DFT results

## α2-Ti<sub>3</sub>Ga
MACE-MPA-0 (machine-learned potential) results
formation energy per atom: -0.3 eV per atom

## TiZrCrN3 (P3m1)
MACE-MPA-0 (machine-learned potential) results
formation energy per atom: -1.3 eV per atom

## ordered In<sub>0.5</sub>Al<sub>0.5</sub>N (Cm, monoclinic)
PBEsol results
formation energy per atom: -0.7 eV per atom

## CuGa<sub>2</sub>SiN<sub>4</sub> (P-6m2, hexagonal)
PET-MAD-S 1.6 (machine-learned potential) results
formation energy per atom: -0.3 eV per atom